Crystal & Symmetry & Functional & Result \\
\hline
Mg2Ti3O8 & C2/m & HSE06 & calculated Eg (direct) 4.23 eV; calculated fundamental gap including spin–orbit effects 4.11 eV \\
NpPdNa2O6 & R-3 & HSE06 & calculated band gap Eg 2.63 eV \\
RhCoS4 & P2_1/c & r²SCAN & incompressibility 125 GPa \\
quadruple perovskite Fe4CdCu3O12 & - & r2SCAN+U & intraband plasma frequency 0.99 eV; rms electron group velocity at EF 2.10 ×10⁵ m/s; ρλ 109 ×10⁻¹⁶ Ω m²; degree of spin polarization of the current 100 % \\